DFT (LDA) predicts that Bi2NaO6Ta (R3, #146) (R3 order with 50% unlike pairs) (remark: doubtful: it includes the strain energy of another functional's geometry) has an energy relative to the R3 order with 100% unlike pairs of 21.14 meV/atom.

DFT (LDA) gives BiLiO6Sc2 (R3, #146) (R3 order with 25% unlike pairs) (remark: doubtful: it includes the strain energy of another functional's geometry) an energy relative to the R3 order with 100% unlike pairs of -20.63 meV/atom.

rMS-RPBEl predicts that F6HgMgNa2 (R3, #146) (R3 order with 50% unlike pairs) (remark: doubtful: it includes the strain energy of another functional's geometry) has an energy relative to the R3 order with 100% unlike pairs of 4.559 meV/atom.

DFT-PBEsol gives Mg2AgO6I (R3) (R3 order with 88% unlike pairs) an energy relative to the R3 order with 100% unlike pairs of 13.04 meV/atom.

DFT-r2SCAN gives Cl6InNa2Sc (R3, #146) (R3 order with 38% unlike pairs) (remark: doubtful: it includes the strain energy of another functional's geometry) an energy relative to the R3 order with 100% unlike pairs of 6.634 meV/atom.

RPA@r²SCAN predicts that NaLiTa2O6 (R3) (R3 order with 46% unlike pairs) has an energy relative to the R3 order with 100% unlike pairs of 35.67 meV/atom.

SevenNet-l3i5 (machine-learned potential) predicts that Al2O6SnZn (R3, #146) (R3 order with 23% unlike pairs) has an energy relative to the R3 order with 100% unlike pairs of 28.20 meV/atom.

DFT-r2SCAN gives Ge2O6SnZn (R3, #146) (R3 order with 58% unlike pairs) an energy relative to the R3 order with 100% unlike pairs of 1.059 meV/atom.

DFT-HSE06 predicts that Cl6In2KY (R3, #146) (R3 order with 70% unlike pairs) (remark: doubtful: it relaxed to a cell whose proportions differ from the given one's by over 8%) has an energy relative to the R3 order with 100% unlike pairs of 2.772 meV/atom.

rev-vdW-DF2 gives MgSnSi2O6 (R-3) (R3 order with 25% unlike pairs) an energy relative to the R3 order with 100% unlike pairs of -128.7 meV/atom.

AM05 predicts that AsMg2O6Y (R3, #146) (R3 order with 23% unlike pairs) (remark: doubtful: it includes the strain energy of another functional's geometry) has an energy relative to the R3 order with 100% unlike pairs of -4.959 meV/atom.

PET-OMat-S (machine-learned potential) predicts that O6ScTi2V (R3, #146) (R3 order with 62% unlike pairs) has an energy relative to the R3 order with 100% unlike pairs of -1.831 meV/atom.

r²SCAN-L gives Cr2GeMnS6 (R3, #146) (R3 order with 38% unlike pairs) (remark: doubtful: it includes the strain energy of another functional's geometry) an energy relative to the R3 order with 100% unlike pairs of -4.797 meV/atom.

DFT-HSE06 predicts that Al2O6PbZr (R3, #146) (R3 order with 54% unlike pairs) (remark: doubtful: it includes the strain energy of another functional's geometry) has an energy relative to the R3 order with 100% unlike pairs of 15.35 meV/atom.

DFT-r2SCAN predicts that Mg2O6ScW (R3, #146) (R3 order with 12% unlike pairs) has an energy relative to the R3 order with 100% unlike pairs of 168.7 meV/atom.

DFT-r2SCAN predicts that Cl6LiNaPb2 (R3, #146) (R3 order with 12% unlike pairs) has an energy relative to the R3 order with 100% unlike pairs of 32.95 meV/atom.

MACE-MPA-0 (machine-learned potential) predicts that BiLaMg2O6 (R3, #146) (R3 order with 50% unlike pairs) has an energy relative to the R3 order with 100% unlike pairs of 46.04 meV/atom.

MACE-MPA-0 (machine-learned potential) gives Lu2NaNbO6 (R3, #146) (R3 order with 12% unlike pairs) an energy relative to the R3 order with 100% unlike pairs of 120.8 meV/atom.

vdW-DF2 predicts that GaNiO6Si2 (R3, #146) (R3 order with 23% unlike pairs) (remark: doubtful: it includes the strain energy of another functional's geometry) has an energy relative to the R3 order with 100% unlike pairs of -80.25 meV/atom.

DFT-r2SCAN predicts that Co2O6PdRh (R3, #146) (R3 order with 50% unlike pairs) (remark: doubtful: it includes the strain energy of another functional's geometry) has an energy relative to the R3 order with 100% unlike pairs of 9.353 meV/atom.